Calculations on anatase-type ZrO2 (temperature: 600) with Boltzmann equation in PET-MAD (on a structure that the potential relaxed and DFT didn't) yield an average κL at 600 K (MLIP, BTE) of 4.70 W/m-K, a largest principal value of the lattice thermal conductivity tensor at 600 K (machine learning interatomic potential, phonon BTE) of 5.50 W/m-K, a lowest principal lattice thermal conductivity (LTC) at 600 K from a phonon BTE calculation with a machine learning potential (MLP) of 3.10 W/m-K, a ratio of maximum to minimum directional lattice thermal conductivity at 600 K from the Boltzmann transport equation with a machine learning interatomic potential of 1.78, an orientation-averaged phonon thermal conductivity at 600 K excluding phonon-isotope scattering (BTE with MLIP force constants) of 4.70 W/m-K and a phonon ⟨Γ/ω⟩ at 600 K (MLIP, BTE) of 6.2 %.
With Boltzmann equation in PET-MAD (on a structure that the potential relaxed and DFT didn't), we obtain for xenotime YPO4 (I41/amd) (temperature: 600) an average κL at 600 K (MLIP, BTE) of 7.90 W/m-K, a largest principal value of the lattice thermal conductivity tensor at 600 K (machine learning interatomic potential, phonon BTE) of 11.50 W/m-K, a lowest principal lattice thermal conductivity (LTC) at 600 K from a phonon BTE calculation with a machine learning potential (MLP) of 6.10 W/m-K, a ratio of maximum to minimum directional lattice thermal conductivity at 600 K from the Boltzmann transport equation with a machine learning interatomic potential of 1.87, an orientation-averaged phonon thermal conductivity at 600 K excluding phonon-isotope scattering (BTE with MLIP force constants) of 7.90 W/m-K and a phonon ⟨Γ/ω⟩ at 600 K (MLIP, BTE) of 2.2 %.
With Boltzmann equation in PET-MAD, on a structure that the potential relaxed and DFT didn't, we obtain for CaTiO3 (R3c) (temperature: 600) an average κL at 600 K (MLIP, BTE) of 3.33 W/m-K, a largest principal value of the lattice thermal conductivity tensor at 600 K (machine learning interatomic potential, phonon BTE) of 3.44 W/m-K, a lowest principal lattice thermal conductivity (LTC) at 600 K from a phonon BTE calculation with a machine learning potential (MLP) of 3.10 W/m-K, a ratio of maximum to minimum directional lattice thermal conductivity at 600 K from the Boltzmann transport equation with a machine learning interatomic potential of 1.11, an orientation-averaged phonon thermal conductivity at 600 K excluding phonon-isotope scattering (BTE with MLIP force constants) of 3.33 W/m-K and a phonon ⟨Γ/ω⟩ at 600 K (MLIP, BTE) of 7.5 %.